Re_Si in alpha-quartz silicon dioxide (charge +1, spin 1, about C2 symmetry, nucleus: O with 1 Si at 1.66 Å and 1 Re at 1.83 Å, 1.83 Å from the atom with the most spin, mean of 2 alike) was studied in r2SCAN on HSE06 geometries, where its eQV_zz/h at the ¹⁷O nucleus equals -5.30 MHz and its atomic spin population (Voronoi partitioning) equals 0.170 electrons.

C on O's site next to C on O's site in alpha-Al2O3 (R-3c) (charge -1, spin 1/2, about C1 symmetry, nucleus: O with 4 Al at 1.83 to 2.10 Å, 3.56 Å from the atom with the most spin) was studied in DD-PBE0 on HSE06 geometries (remark: the sign means little, as η is near 1), where its eQV_zz/h at the ¹⁷O nucleus equals -1.96 MHz.

Within r2SCAN on HSE06 geometries, W on Hf's site next to interstitial H in HfZrO4 (Pc) (polar orthorhombic phase, Hf and Zr in alternate (001) planes, charge -2, spin 1/2, about C1 symmetry, nucleus: O with 1 Hf at 2.04 Å, 1 W at 2.06 Å, 1 Zr at 2.06 Å and 1 H at 2.20 Å, 2.06 Å from the atom with the most spin) is found to have an eQV_zz/h at the ¹⁷O nucleus of -2.84 MHz and an atomic spin population (Voronoi partitioning) of 0.043 electrons.

Titanium-site vanadium in rutile (titania) (charge 0, spin 1/2, about C2v symmetry, nucleus: O with 1 V at 1.73 Å and 2 Ti at 2.11 to 2.12 Å, 1.73 Å from the atom with the most spin) was studied in r2SCAN on HSE06 geometries (remark: its structure isn't quite that of the measured centre), where its eQV_zz/h at the ¹⁷O nucleus equals 0.96 MHz and its atomic spin population (Voronoi partitioning) equals -0.059 electrons.

Within r2SCAN on HSE06 geometries, a nearest-neighbor Y_Hf–W_Hf pair in monoclinic hafnium dioxide (charge 0, spin 1/2, about C1 symmetry, nucleus: O with 1 W at 1.92 Å, 1 Hf at 2.10 Å and 1 Y at 2.34 Å, 1.92 Å from the atom with the most spin) is found to have an eQV_zz/h at the ¹⁷O nucleus of -2.93 MHz and an atomic spin population (Voronoi partitioning) of 0.042 electrons.

Within r2SCAN on HSE06 geometries, Ag_Zr in m-zirconium oxide (charge -2, spin 1/2, about C1 symmetry, nucleus: O with 2 Zr at 1.99 to 2.08 Å and 1 Ag at 2.07 Å, 2.07 Å from the atom with the most spin) is found to have an eQV_zz/h at the ¹⁷O nucleus of -2.92 MHz and an atomic spin population (Voronoi partitioning) of 0.136 electrons.

Within r2SCAN on HSE06 geometries, a nearest-neighbor S_O–Cu_Zn pair in zinc(II) oxide (charge 0, spin 1/2, about Cs symmetry, nucleus: O with 4 Zn at 1.97 to 1.98 Å, 5.4 Å from the atom with the most spin) (remark: the sign means little, as η is near 1) is found to have an eQV_zz/h at the ¹⁷O nucleus of -0.43 MHz.

Within PBEsol on HSE06 geometries, Al on Y's site next to N on O's site in cubic Y2O3 (Ia-3) (charge 0, spin 1/2, on the Y site with 6 O at a mean 2.28 Å, about C1 symmetry, nucleus: O with 4 Y at 2.22 to 2.31 Å, 4.69 Å from the atom with the most spin) (remark: the sign means little, as η is near 1) is found to have an eQV_zz/h at the ¹⁷O nucleus of 0.87 MHz.

A nearest-neighbor Fe_Ga–Ca_Ga pair in beta-gallia (charge -1, spin 5/2, on the Ga site with 6 O at a mean 2.00 Å and the Ga site with 6 O at a mean 2.00 Å, about C1 symmetry, nucleus: O with 2 Ga at 1.82 to 1.92 Å and 1 Fe at 1.98 Å, 1.98 Å from the atom with the most spin) was studied in HSE06 (remark: the sign means little, as η is near 1), where its eQV_zz/h at the ¹⁷O nucleus equals 4.18 MHz and its EFG asymmetry parameter η equals 0.92.